Simulation summary

Within rev-vdW-DF2, an ordered monolayer of the amine C4H11N (R-NH2 → RNH2*, R = butyl) on clean MgO(100) surface (coverage 3.25 molecules nm⁻², 2 per surface cell) (remark: not checked against measurements) is found to have an average reaction energy per adsorbate (uncoated surface and gas as reference, negative = favourable) of -0.92 eV and a grafting energy per unit area from the vapour onto the ungrafted surface (negative = favourable) of -3.0 eV/nm².
An ordered monolayer of the phosphonic acid C10H6F17O3P (R-PO(OH)2 → RPO3H* + H*, R = 1H,1H,2H,2H-perfluorodecyl, H* on a surface anion) on bare GaN(10-10) (3.04 molecules per nm², 1 per cell) was studied in BEEF-vdW on rev-vdW-DF2 geometries (remark: not checked against measurements; protons moved, so the layer isn't quite the equation's product), where its average reaction energy per adsorbate (uncoated surface and gas as reference, negative = favourable) equals -5.73 eV.
Within BEEF-vdW on rev-vdW-DF2 geometries, an ordered monolayer of the carboxylic acid C7HF5O2 (R-COOH → RCOO* + H*, R = pentafluorophenyl, H* on a surface anion) on (001) face of bare monoclinic WO3 (coverage 3.69 molecules nm⁻², 2 per surface cell) (remark: not checked against measurements; protons moved, so the layer isn't quite the equation's product) is found to have an average reaction energy per adsorbate (uncoated surface and gas as reference, negative = favourable) of -1.07 eV.
Within BEEF-vdW on rev-vdW-DF2 geometries, an ordered monolayer of the alkyne C6H10 (R-C≡CH → RCC* + ½ H2, R = butyl) on bare Al(111) (4.15 molecules per nm², 2 per cell) (remark: not checked against measurements; a thicker slab binds a little more weakly) is found to have an average reaction energy per adsorbate (uncoated surface and gas as reference, negative = favourable) of -0.62 eV.
Within rev-vdW-DF2, an ordered monolayer of the alkene C10H20 (Ge-H* + R-CH=CH2 → Ge-CH2CH2R*, R = octyl) on Ge(111) surface whose outermost atoms are each bonded to one terminal H (coverage 3.61 molecules nm⁻², 1 per surface cell) (remark: not checked against measurements) is found to have an average reaction energy per adsorbate (uncoated surface and gas as reference, negative = favourable) of -1.92 eV and a grafting energy per unit area from the vapour onto the ungrafted surface (negative = favourable) of -6.9 eV/nm².
Within rev-vdW-DF2, an ordered monolayer of the sulfonic acid C4H10O3S (R-SO3H → RSO3* + ½ H2, R = butyl) on bare Ag(111) substrate (coverage 3.47 molecules nm⁻², 1 per surface cell) (remark: not checked against measurements) is found to have an average reaction energy per adsorbate (uncoated surface and gas as reference, negative = favourable) of -1.02 eV, a grafting energy per unit area from the vapour onto the ungrafted surface (negative = favourable) of -3.6 eV/nm² and a Φ_bare of 4.81 eV.
An ordered monolayer of the carboxylic acid C7H5F9O2 (R-COOH → RCOO* + ½ H2, R = 1H,1H,2H,2H-perfluorohexyl) on bare Ru(0001) (2.27 molecules per nm², 1 per cell) was studied in BEEF-vdW on rev-vdW-DF2 geometries (remark: not checked against measurements), where its average reaction energy per adsorbate (uncoated surface and gas as reference, negative = favourable) equals -1.43 eV and its Φ_bare equals 5.23 eV.
An ordered monolayer of the alcohol C4H10O (R-OH → RO* + ½ H2, R = butyl) on bare Cu(100) substrate (coverage 5.26 molecules nm⁻², 2 per surface cell) was studied in optB88-vdW on rev-vdW-DF2 geometries (remark: not checked against measurements), where its average reaction energy per adsorbate (uncoated surface and gas as reference, negative = favourable) equals -0.89 eV.
Within rev-vdW-DF2, an ordered monolayer of the thiol C6H6S (R-SH → RS* + ½ H2, R = phenyl) on bare Re(0001) (4.36 molecules per nm², 2 per cell) (remark: not checked against measurements) is found to have an average reaction energy per adsorbate (uncoated surface and gas as reference, negative = favourable) of -2.22 eV, a grafting energy per unit area from the vapour onto the ungrafted surface (negative = favourable) of -9.7 eV/nm² and a Φ_bare of 5.28 eV.
An ordered monolayer of the phosphonic acid C12H11O3P (R-PO(OH)2 → RPO3H* + ½ H2, R = biphenyl-4-yl) on bare Pt(111) (5 molecules per nm², 2 per cell) was studied in rev-vdW-DF2 (remark: not checked against measurements; includes a rearrangement of the surface), where its average reaction energy per adsorbate (uncoated surface and gas as reference, negative = favourable) equals -1.39 eV and its grafting energy per unit area from the vapour onto the ungrafted surface (negative = favourable) equals -7.0 eV/nm².
An ordered monolayer of the carboxylic acid C5H10O2 (R-COOH → RCOO* + ½ H2, R = butyl) on clean ZrN(100) surface (coverage 3.18 molecules nm⁻², 1 per surface cell) was studied in optB88-vdW on rev-vdW-DF2 geometries (remark: not checked against measurements), where its average reaction energy per adsorbate (uncoated surface and gas as reference, negative = favourable) equals -3.62 eV.
An ordered monolayer of the aminosilane C22H49NSi (O-H* + R-SiMe2(NMe2) → O-SiMe2R* + HNMe2, R = octadecyl) on α-quartz SiO2(10-10) with 7.6 vicinal silanols per nm² (2.55 molecules per nm², 2 per cell) was studied in BEEF-vdW on rev-vdW-DF2 geometries (remark: not checked against measurements), where its average reaction energy per adsorbate (uncoated surface and gas as reference, negative = favourable) equals -1.75 eV.
Within BEEF-vdW on rev-vdW-DF2 geometries, an ordered monolayer of the phosphonic acid C8H19O3P (R-PO(OH)2 → RPO3* + H2, R = octyl) on bare Ta(110) substrate (coverage 5.21 molecules nm⁻², 2 per surface cell) (remark: not checked against measurements) is found to have an average reaction energy per adsorbate (uncoated surface and gas as reference, negative = favourable) of -3.51 eV and a Φ_bare of 5.01 eV.
Within optB88-vdW on rev-vdW-DF2 geometries, an ordered monolayer of the phosphonic acid C8H19O3P (R-PO(OH)2 → RPO3H* + H*, R = octyl, H* on a surface anion) on clean RuO2(110) surface (coverage 2.55 molecules nm⁻², 1 per surface cell) (remark: not checked against measurements; r2SCAN+rVV10's magnetism here may be an artefact; without spin, though the layer may be magnetic) is found to have an average reaction energy per adsorbate (uncoated surface and gas as reference, negative = favourable) of -4.50 eV.
Within optB88-vdW on rev-vdW-DF2 geometries, an ordered monolayer of the carboxylic acid C13H26O2 (R-COOH → RCOO* + ½ H2, R = dodecyl) on bare θ-TaN(0001), ending in Ta (coverage 5.38 molecules nm⁻², 2 per surface cell) (remark: not checked against measurements; the uncoated surface has a lower, rebuilt form; a carboxylate has bent over, and binds through its carbon too) is found to have an average reaction energy per adsorbate (uncoated surface and gas as reference, negative = favourable) of -4.21 eV.
An ordered monolayer of the phosphonic acid C11H26NO3P (R-PO(OH)2 → RPO3H* + H*, R = 11-aminoundecyl, H* on a surface anion) on bare α-Al2O3(0001) (5.11 molecules per nm², 1 per cell) was studied in rev-vdW-DF2 (remark: not checked against measurements; protons moved, so the layer isn't quite the equation's product; includes a rearrangement of the surface), where its average reaction energy per adsorbate (uncoated surface and gas as reference, negative = favourable) equals -4.30 eV and its grafting energy per unit area from the vapour onto the ungrafted surface (negative = favourable) equals -22.0 eV/nm².